Calculated properties

harmonic transition-state theory on RPBE//rev-vdW-DF2 gives W(CH3)6* + H* → W(CH3)5* + CH4* on W(110) (remark: the path may rise further; a lower path, on which other bonds change too, may exist; only an estimate, as no saddle converged; further bonds break past the saddle) a log10 of the forward rate constant in s⁻¹ (200 °C, per site at unit coverages) of 8.3, a log10 of the forward rate constant in s⁻¹ (300 °C, per site at unit coverages) of 9.0, a log10 of the forward rate constant in s⁻¹ (400 °C, per site at unit coverages) of 9.5 and a log10 of the backward rate constant in s⁻¹ (300 °C, per site at unit coverages) of -15.1.
G0W0@ωB97X-D3(BJ)//ωB97X-D3(BJ) predicts that gaseous GeH2(SiH3) (name: dihydrido(silyl)germanium) (remark: not checked against measurements) has a binding energy of occupied level 7 (counted from the highest, with levels of like energy grouped) of 16.7 eV, a binding energy of occupied level 8 (counted from the highest, with levels of like energy grouped) of 17.2 eV, a binding energy of occupied level 9 (counted from the highest, with levels of like energy grouped) of 18.6 eV and a binding energy of occupied level 10 (counted from the highest, with levels of like energy grouped) of 18.9 eV.
r2SCAN+rVV10 gives I-doped 2H-WS2 (P63/mmc) with 1% of S sites substituted (3.7×10²⁰ cm⁻³) (bulk layered crystal, periodic array of neutral dopants, at the undoped r2SCAN+rVV10 lattice) (remark: not checked against measurements) a mean linear lattice strain if the cell were freed of 0.183 %, a lattice strain along c if the cell were freed of 0.440 %, a lattice strain perpendicular to c if the cell were freed of 0.055 %, a linear lattice strain per dopant density of 4.99 Å³ and a calculated change in the band gap from the dopants' lattice strain alone of 0.022 eV.
r2SCAN+rVV10 predicts that the band of the bend of OH bonded to Si (one mode per cell) at the reacting site after the step La-O-H* + Hf(NMe2)4 → La-O-Hf(NMe2)3* + HNMe2 (earlier: LaCp3 binds at O-H and loses Cp as CpH, then H2O replaces the grafted group's Cp with OH, releasing CpH (twice)) on hydroxylated α-cristobalite SiO2(101) (single silanols, 4.9 OH/nm²) (1.6 nm² cell) (remark: such values missed their lab check in r2SCAN+rVV10; other bonds also changed, which the equation doesn't show; the product may have lower forms) has a harmonic wavenumber of 987 cm-1 and a harmonic wavenumber with D in place of H of 774 cm-1.